* 2×1-reconstructed Si(100) with each dimer atom terminated by one H, reaction Si-H* + Ti(NMe2)4 → Si-Ti(NMe2)3* + HNMe2 (ligand exchange on a hydrogen-ended surface), 1.18 nm² surface cell: HSE06-D3(BJ)//r²SCAN+rVV10 (remark: not checked against measurements) ΔE_ads before reaction (negative if bound) -0.77 eV, energy of the separated products relative to the separated reactants -0.38 eV, reaction energy to the adsorbed product state, referenced to the separated reactants, before desorption -0.53 eV, ΔE_des of the gaseous product 0.15 eV
* β-Si3N4(0001) with 6.0 Cl and 6.0 NH per nm², etch step (*N)2(*NH)SiCl + HCl(g) → (*N)2SiCl2···*NH2 (HCl adding across the Si-N back bond (to *NH)), 1.50 nm² cell: HSE06-D3(BJ)//r²SCAN+rVV10 with a CCSD(T) cluster correction (remark: not checked against measurements) energy of adsorption before reaction (negative = favourable) -0.16 eV, reaction energy from separated reactants to product 1.87 eV